DFT results

Formula, Symmetry, Theory, Remark, Result
rhombohedral Hg2Cd3SeTe4, R3m, DFT-r2SCAN, doubtful: the gap is so narrow that the bands may be inverted, hole effective mass m_h* harmonically averaged over directions 0.067 m0
cubic Li6PO5I, F-43m, r²SCAN+D4, doubtful, hole effective mass m_h* harmonically averaged over directions 3.498 m0
MgCuP, F-43m, DFT-PBEsol, -, hole effective mass m_h* harmonically averaged over directions 0.219 m0; Voigt–Reuss–Hill shear modulus 40.98 GPa; VRH Young's modulus 106.5 GPa; elastic stiffness coefficient c11 142.9 GPa; elastic stiffness coefficient c12 61.26 GPa
monoclinic NbTlO4, P2/c, HSE12s+SOC, doubtful, hole effective mass m_h* harmonically averaged over directions 0.931 m0
monoclinic GaAlIn3Sc3N8, P2/m, DFT-r2SCAN, doubtful, hole effective mass m_h* harmonically averaged over directions 0.535 m0
orthorhombic BiNbO4 (bismuth orthoniobate), Cmc21, DFT-r2SCAN, -, hole effective mass m_h* harmonically averaged over directions 1.502 m0
tetragonal YSeF (yttrium selenide fluoride), P4/nmm, DFT-HSE06, doubtful, hole effective mass m_h* harmonically averaged over directions 0.520 m0
orthorhombic SnGeSi2O8, Cmmm, LMBJ, -, hole effective mass m_h* harmonically averaged over directions 1.624 m0
orthorhombic Sn2GeSiO8, Cmmm, DFT-r2SCAN, -, hole effective mass m_h* harmonically averaged over directions 1.398 m0
CsNS3, R3m, DFT-HSE06, -, hole effective mass m_h* harmonically averaged over directions 1.548 m0; elastic stiffness coefficient c11 16.96 GPa; elastic stiffness coefficient c12 7.07 GPa; elastic stiffness coefficient c13 1.30 GPa; elastic stiffness coefficient c33 5.93 GPa
tetragonal CdCu2Cl4, P-42m, DFT (LDA), -, hole effective mass m_h* harmonically averaged over directions 1.252 m0
tetragonal Mg2SiGeSb4, I-4, AM05, -, hole effective mass m_h* harmonically averaged over directions 0.120 m0; Voigt–Reuss–Hill shear modulus 19.00 GPa; VRH Young's modulus 49.79 GPa; maximum zone-centre vibrational frequency of the computational cell 329.0 cm⁻¹; mixing energy relative to MgGeSb2 and MgSiSb2 in the I-42d structure -0.456 meV atom⁻¹; VRH Poisson's ratio 0.310
tetragonal Ca4GeS5, I4, DFT-r2SCAN, -, hole effective mass m_h* harmonically averaged over directions 0.804 m0; Voigt–Reuss–Hill shear modulus 37.03 GPa; VRH Young's modulus 91.38 GPa; elastic stiffness coefficient c11 124.1 GPa; elastic stiffness coefficient c12 29.47 GPa
monoclinic Rb2H2Te, C2/c, DFT-PBEsol, doubtful, hole effective mass m_h* harmonically averaged over directions 2.734 m0
tetragonal CaBa4Te5, I4/mmm, BLYP, -, hole effective mass m_h* harmonically averaged over directions 0.421 m0
CuAl2Se3I, Cm, r²SCAN+D3(BJ), -, hole effective mass m_h* harmonically averaged over directions 1.098 m0
hexagonal CdKSb, P63/mmc, mBJ, -, hole effective mass m_h* harmonically averaged over directions 0.132 m0
tetragonal Al7NP6, I-4m2, DFT (LDA), -, hole effective mass m_h* harmonically averaged over directions 0.367 m0
monoclinic MgAs2P2, P21/c, DFT-r2SCAN, -, hole effective mass m_h* harmonically averaged over directions 0.305 m0; maximum zone-centre vibrational frequency of the computational cell 424.8 cm⁻¹; mixing energy relative to MgP4 and MgAs4 in the P21/c structure 33.02 meV atom⁻¹
Sr6SSe3Te2, C2/m, DFT-PBEsol, -, hole effective mass m_h* harmonically averaged over directions 0.394 m0; Voigt–Reuss–Hill shear modulus 26.78 GPa; VRH Young's modulus 66.32 GPa; VRH Poisson's ratio 0.238; longitudinal sound speed in the polycrystalline material 4.097 km s⁻¹
tetragonal SnCd4SiO8, I-4, TASK, -, hole effective mass m_h* harmonically averaged over directions 2.059 m0
trigonal ScLiSTe, P3m1, DFT-PBEsol, -, hole effective mass m_h* harmonically averaged over directions 0.289 m0; Voigt–Reuss–Hill shear modulus 12.70 GPa; VRH Young's modulus 34.89 GPa; elastic stiffness coefficient c11 87.46 GPa; elastic stiffness coefficient c12 30.67 GPa
MgCdZn2S4, Amm2, DFT (LDA), -, hole effective mass m_h* harmonically averaged over directions 0.409 m0
trigonal Be2LiKAs2, P-3m1, DFT-r2SCAN, -, hole effective mass m_h* harmonically averaged over directions 0.354 m0